monoclinic Cd₃HgZnSe₅ [No. 8], neutral Se vacancy (site 6 of 6), relative to the pure elements, supercell of 40 atoms by PET-OMAD-S+D3(BJ) (machine-learned potential) => E_form 1.5 eV
tetragonal WMoGeSi₃ [No. 99], neutral W-on-Si antisite (next to 4 Ge, 4 Mo, 1 Si and 1 W), relative to the pure elements, supercell of 24 atoms by LDA => E_form 3.7 eV